Simulation summary

Cu with Zn in solid solution by r2SCAN => d(SFE)/dc -2.72 mJ/m² per at.%, stacking-fault formation energy per unit area in the pure metal 51.1 mJ/m², volume change per dissolved impurity atom 1.91 Å³